| Crystal | Symmetry | Method | Result |
|---|---|---|---|
| RaMnF6 | R-3m | r²SCAN+U | electron mass (in the ab plane) 3.4 m_e; electron mass (along c) 4.2 m_e |
| Li2ZnGeO4 (lithium zinc orthogermanate) | Pmn21 | DFT-r2SCAN | electron mass (along a) 0.36 m_e; electron mass (along c) 0.41 m_e; electron mass (along b) 0.45 m_e |
| Re3HS4 | C2/m | DFT-r2SCAN | electron mass (at 15° from the normal to the bc plane) 0.35 m_e; electron mass (at 15° from c) 0.90 m_e; electron mass (along b) 1.2 m_e |
| Cs2S2 (dicesium disulfide) | Immm | r²SCAN+rVV10 | electron mass (along b) 0.63 m_e; electron mass (along a) 0.71 m_e; electron mass (along c) 0.74 m_e |
| SrPtGeO6 | P-31c | DFT-r2SCAN | electron mass (in the ab plane) 8.5 m_e |
| K4AuI3 | Cmmm | r²SCAN+rVV10 | electron mass (along c) 0.35 m_e; electron mass (along b) 0.78 m_e; electron mass (along a) 1.8 m_e |
| Mn2O(PO4) | C2/c | r²SCAN+U | electron mass (at 8° from c) 1.5 m_e; electron mass (at 8° from the normal to the bc plane) 17 m_e; electron mass (along b) 40 m_e |
| Ba3Y2MoO9 | C2/c | DFT-r2SCAN | electron mass (at 7° from a) 1.0 m_e; electron mass (along b) 1.8 m_e; electron mass (at 7° from the normal to the ab plane) 3.4 m_e |
| La5Ti4O15 | P21/c | r²SCAN+U | electron mass (along b) 4.0 m_e; electron mass (along a) 6.0 m_e |
| CsLiTcBr6 | P312 | r²SCAN+rVV10 | electron mass (in the ab plane) 6.1 m_e |
| Mg(BF4)2 | C2/m | r²SCAN+rVV10 | electron mass (at 11° from c) 0.60 m_e; electron mass (at 11° from the normal to the bc plane) 0.64 m_e; electron mass (along b) 0.67 m_e |
| LiAg2RhBr6 | R3 | r²SCAN+rVV10 | electron mass (in the ab plane) 3.1 m_e; electron mass (along c) 4.0 m_e |
| NaIrAsO6 | P-31c | DFT-r2SCAN | electron mass (in the ab plane) 1.2 m_e |
| LiMoSb2O8 | Cmmm | r²SCAN+U | electron mass (along a) 0.48 m_e; electron mass (along c) 0.71 m_e; electron mass (along b) 0.89 m_e |
| K3TlCl6 | P21/c | r²SCAN+rVV10 | electron mass (along b) 1.6 m_e; electron mass (at 11° from c) 1.9 m_e; electron mass (at 11° from the normal to the bc plane) 2.3 m_e |
| Ba3Lu2O6 | I4/mmm | DFT-r2SCAN | electron mass (in the ab plane) 0.76 m_e |